Calculated properties

Q: What does LAK give for Al6P2As3Sb (Pmm2)?
A: The hole mass (harmonic mean over directions) is 0.331 m_e.

Task: estimate the DFT-LDA result for HfMgAs2(11-20) (R-3m) (film thickness 5.7 Å) (remark: doubtful: it includes the strain energy of another functional's geometry).
Answer: surface energy 1.5 J/m²

Q: What does r²SCAN give for ordered ZnAs1.75P0.25 (P1)?
A: The volume is 23 Å³ per atom.

Q: What does MS-PBEl give for Ni_Hg in zinc-blende mercury telluride (substitution level 1/16) (remark: doubtful: it includes the strain energy of another functional's geometry)?
A: The substitution energy is 0.9 eV.